Simulation summary

Calculations on Y3Tl5 (Cmcm, No. 63) with r2SCAN+rVV10 yield a largest principal value of the plasma frequency tensor of 3.31 eV and a difference between the maximum and minimum plasma frequencies of 0.29 eV. With r2SCAN+rVV10, we obtain for Zn2P2Se6 (R-3, No. 148) a volumetric mass density of 4.86 g/cm3, a formation energy ΔEcp relative to the most competing phases of -14 meV per atom and an atomization energy per atom of 3.05 eV per atom. Calculations on Cd(OH)2 (P-3m1, No. 164) with r2SCAN+rVV10 yield an effective hole mass mh* along the direction of largest mass of 1.93 m0, a vertical energy spacing from the valence band edge to the next band below of 2.33 eV, a closest approach in energy of the next band to the lowest conduction band in the vicinity of the CBM of 4.42 eV, a minimum energy spacing between the highest and second-highest valence bands near the band edge of 0.00 eV and a hole effective mass averaged in the layer plane of 1.01 m0. With r²SCAN, we obtain for LiIn3 (I4/mmm, No. 139) a mean atomic volume of 23.0 Å^3/atom.